First-principles data

With LAK with a full core hole on r²SCAN geometries, we obtain for an O atom (of a hydroxyl; neighbours Zn at 2.12 Å (which has 4 O), In at 2.19 Å (5 O), In at 2.20 Å (6 O); H at 0.982 Å; 0.98 Å from the defect) at interstitial H (charge +1; as a hydroxyl; nearest metals In at 2.5 Å, In at 2.6 Å, Zn at 2.8 Å, In at 3.1 Å and Ga at 3.3 Å) in amorphous 10:1:1 indium-gallium-zinc oxide (1 eV broadening, energy scale calibrated to ZnO's measured peak) (remark: not checked against measurements; a learned potential made the glass) an O K-edge XANES peak height (absolute cross section, peak 1 of 3) of 1.35 Mb, a X-ray absorption cross-section σ at the 2nd of 3 O K-edge peaks of 1.15 Mb and an O K-edge XANES peak cross-section (peak 3 of 3) of 0.74 Mb.
Calculations on the mean spectrum of 8 random O atoms in amorphous 5:1:6 indium-gallium-zinc oxide (defect-free, quenched sample 3, 1 eV broadening, energy scale calibrated to ZnO's measured peak) with r²SCAN with half a core hole (remark: not checked against measurements; a learned potential made the glass) yield a height of the only peak in the O K-edge absorption cross-section of 0.99 Mb.
Calculations on an O atom (neighbours Ga at 1.93 Å (which has 4 O), Zn at 1.96 Å (3 O), In at 2.13 Å (5 O), In at 2.48 Å (5 O); 2.03 Å from the defect) at an O vacancy (charge +2; the missing O was bonded to 2 In and 1 Zn; nearest metals In at 1.9 Å, In at 2.3 Å, Zn at 2.4 Å, Ga at 3.4 Å and Ga at 3.5 Å) in a-InGaZnO4 (1 eV broadening, energy scale calibrated to ZnO's measured peak) with r²SCAN with a full core hole (remark: not checked against measurements; a learned potential made the glass; includes a lasting rearrangement of the glass) yield an O K-edge XANES peak height (absolute cross section, peak 1 of 2) of 1.04 Mb and a X-ray absorption cross-section σ at the 2nd of 2 O K-edge peaks of 0.79 Mb.
Calculations on an O atom (neighbours In at 2.08 Å (which has 6 O), In at 2.15 Å (5 O), In at 2.16 Å (5 O), In at 2.26 Å (6 O)) in a-In2O3 (defect-free, quenched sample 1, 1 eV broadening, energy scale calibrated to ZnO's measured peak) with LAK with a full core hole on r²SCAN geometries (remark: not checked against measurements; a learned potential made the glass) yield an O K-edge XANES peak height (absolute cross section, peak 1 of 2) of 0.95 Mb and a X-ray absorption cross-section σ at the 2nd of 2 O K-edge peaks of 1.00 Mb.
With r²SCAN with a full core hole, we obtain for an O atom (neighbours Ga at 1.83 Å (which has 4 O), Ga at 1.83 Å (5 O), Zn at 1.89 Å (4 O)) in amorphous 1:3:2 indium-gallium-zinc oxide (defect-free, quenched sample 4, 1 eV broadening, energy scale calibrated to ZnO's measured peak) (remark: not checked against measurements; a learned potential made the glass) an O K-edge XANES peak height (absolute cross section, peak 1 of 2) of 1.45 Mb and a X-ray absorption cross-section σ at the 2nd of 2 O K-edge peaks of 0.68 Mb.
With LAK with a full core hole on r²SCAN geometries, we obtain for an O atom (neighbours Zn at 1.94 Å (which has 4 O), Zn at 1.97 Å (4 O), In at 2.17 Å (6 O)) in amorphous In-Ga-Zn oxide (In:Ga:Zn = 1:1:2) (defect-free, quenched sample 1, 1 eV broadening, energy scale calibrated to ZnO's measured peak) (remark: not checked against measurements; a learned potential made the glass) an O K-edge XANES peak height (absolute cross section, peak 1 of 3) of 0.94 Mb, a X-ray absorption cross-section σ at the 2nd of 3 O K-edge peaks of 0.73 Mb and an O K-edge XANES peak cross-section (peak 3 of 3) of 0.42 Mb.
With LAK with a full core hole on r²SCAN geometries, we obtain for an O atom (neighbours In at 2.05 Å (which has 5 O), In at 2.08 Å (5 O), In at 2.31 Å (6 O), In at 2.56 Å (6 O)) in amorphous 3:1:2 indium-gallium-zinc oxide (defect-free, quenched sample 3, 1 eV broadening, energy scale calibrated to ZnO's measured peak) (remark: not checked against measurements; a learned potential made the glass) an O K-edge XANES peak height (absolute cross section, peak 1 of 3) of 1.31 Mb, a X-ray absorption cross-section σ at the 2nd of 3 O K-edge peaks of 0.63 Mb and an O K-edge XANES peak cross-section (peak 3 of 3) of 0.40 Mb.
With r²SCAN with half a core hole, we obtain for an O atom (neighbours Zn at 2.16 Å (which has 4 O), Zn at 2.27 Å (4 O), In at 2.30 Å (5 O), In at 2.35 Å (6 O), In at 2.40 Å (6 O)) in amorphous oxide of In and Zn in the atomic ratio 1:1 (defect-free, quenched sample 4, 1 eV broadening, energy scale calibrated to ZnO's measured peak) (remark: not checked against measurements; a learned potential made the glass) an O K-edge XANES peak height (absolute cross section, peak 1 of 2) of 0.86 Mb and a X-ray absorption cross-section σ at the 2nd of 2 O K-edge peaks of 1.53 Mb.
Calculations on an O atom (neighbours In at 2.12 Å (which has 5 O), In at 2.15 Å (5 O), In at 2.20 Å (5 O), In at 2.27 Å (6 O)) in amorphous In-Ga oxide (In:Ga = 3:1) (defect-free, quenched sample 4, 1 eV broadening, energy scale calibrated to ZnO's measured peak) with r²SCAN with a full core hole (remark: not checked against measurements; a learned potential made the glass) yield an O K-edge XANES peak height (absolute cross section, peak 1 of 3) of 1.17 Mb, a X-ray absorption cross-section σ at the 2nd of 3 O K-edge peaks of 0.77 Mb and an O K-edge XANES peak cross-section (peak 3 of 3) of 0.77 Mb.
With LAK with a full core hole on r²SCAN geometries, we obtain for an O atom (neighbours Ga at 1.82 Å (which has 4 O), Zn at 1.95 Å (4 O), In at 2.23 Å (5 O)) in amorphous 4:2:3 indium-gallium-zinc oxide (defect-free, quenched sample 2, 1 eV broadening, energy scale calibrated to ZnO's measured peak) (remark: not checked against measurements; a learned potential made the glass) an O K-edge XANES peak height (absolute cross section, peak 1 of 3) of 1.08 Mb, a X-ray absorption cross-section σ at the 2nd of 3 O K-edge peaks of 0.62 Mb and an O K-edge XANES peak cross-section (peak 3 of 3) of 0.41 Mb.
With r²SCAN with a full core hole, we obtain for an O atom (neighbours Ga at 1.92 Å (which has 4 O), Zn at 1.99 Å (4 O), Ga at 2.06 Å (3 O), In at 2.39 Å (6 O); 3.6 Å from the defect) at an O vacancy (charge 0; the missing O was bonded to 3 Ga; nearest metals Ga at 1.6 Å, Ga at 1.8 Å, Ga at 2.4 Å, Zn at 2.7 Å and Ga at 3.5 Å) in amorphous In-Ga-Zn oxide (In:Ga:Zn = 1:2:1) (1 eV broadening, energy scale calibrated to ZnO's measured peak) (remark: not checked against measurements; a learned potential made the glass) an O K-edge XANES peak height (absolute cross section, peak 1 of 2) of 1.58 Mb and a X-ray absorption cross-section σ at the 2nd of 2 O K-edge peaks of 0.93 Mb.
Calculations on an O atom (neighbours Ga at 1.80 Å (which has 4 O), Zn at 2.06 Å (5 O), In at 2.09 Å (6 O)) in amorphous 2:2:1 indium-gallium-zinc oxide (defect-free, quenched sample 4, 1 eV broadening, energy scale calibrated to ZnO's measured peak) with LAK with a full core hole on r²SCAN geometries (remark: not checked against measurements; a learned potential made the glass) yield an O K-edge XANES peak height (absolute cross section, peak 1 of 3) of 0.99 Mb, a X-ray absorption cross-section σ at the 2nd of 3 O K-edge peaks of 0.98 Mb and an O K-edge XANES peak cross-section (peak 3 of 3) of 0.40 Mb.
With LAK with a full core hole on r²SCAN geometries, we obtain for an O atom (neighbours In at 2.06 Å (which has 5 O), In at 2.07 Å (6 O), In at 2.13 Å (6 O)) in amorphous In-Ga-Zn oxide (In:Ga:Zn = 4:1:1) (defect-free, quenched sample 1, 1 eV broadening, energy scale calibrated to ZnO's measured peak) (remark: not checked against measurements; a learned potential made the glass) an O K-edge XANES peak height (absolute cross section, peak 1 of 3) of 0.98 Mb, a X-ray absorption cross-section σ at the 2nd of 3 O K-edge peaks of 0.65 Mb and an O K-edge XANES peak cross-section (peak 3 of 3) of 0.61 Mb.
With r²SCAN with a full core hole, we obtain for an O atom (neighbours Ga at 1.99 Å (which has 5 O), In at 2.11 Å (6 O), In at 2.15 Å (6 O), In at 2.24 Å (6 O)) in amorphous In-Ga-Zn oxide (In:Ga:Zn = 3:1:1) (defect-free, quenched sample 4, 1 eV broadening, energy scale calibrated to ZnO's measured peak) (remark: not checked against measurements; a learned potential made the glass) an O K-edge XANES peak height (absolute cross section, peak 1 of 2) of 1.34 Mb and a X-ray absorption cross-section σ at the 2nd of 2 O K-edge peaks of 0.89 Mb.
Calculations on an O atom (of a hydroxyl; neighbours Ga at 1.90 Å (which has 4 O), In at 2.28 Å (6 O), In at 2.56 Å (7 O); H at 0.979 Å; 0.98 Å from the defect) at interstitial H (charge +1; as a hydroxyl; nearest metals Ga at 2.4 Å, In at 2.7 Å, Ga at 3.0 Å, Ga at 3.0 Å and In at 3.1 Å) in amorphous oxide of In and Ga in the atomic ratio 1:1 (1 eV broadening, energy scale calibrated to ZnO's measured peak) with r²SCAN with half a core hole (remark: not checked against measurements; a learned potential made the glass) yield an O K-edge XANES peak height (absolute cross section, peak 1 of 3) of 0.75 Mb, a X-ray absorption cross-section σ at the 2nd of 3 O K-edge peaks of 1.31 Mb and an O K-edge XANES peak cross-section (peak 3 of 3) of 0.96 Mb.
With r²SCAN with a full core hole, we obtain for an O atom (neighbours In at 2.13 Å (which has 5 O), In at 2.16 Å (5 O), Ga at 2.20 Å (5 O), In at 2.33 Å (5 O); 2.44 Å from the defect) at an O vacancy (charge +2; the missing O was bonded to 4 In; nearest metals In at 2.1 Å, In at 2.5 Å, In at 2.6 Å, In at 2.7 Å and Zn at 3.6 Å) in amorphous 2:1:1 indium-gallium-zinc oxide (1 eV broadening, energy scale calibrated to ZnO's measured peak) (remark: not checked against measurements; a learned potential made the glass) an O K-edge XANES peak height (absolute cross section, peak 1 of 3) of 1.02 Mb, a X-ray absorption cross-section σ at the 2nd of 3 O K-edge peaks of 0.52 Mb and an O K-edge XANES peak cross-section (peak 3 of 3) of 0.70 Mb.